Compound	Symmetry	Theory	Lowest optical phonon frequency at Γ (imaginary shown as negative) [cm-1]
Na$_3$LaCl$_6$	R$\bar{3}$	DFT-PBEsol	67.94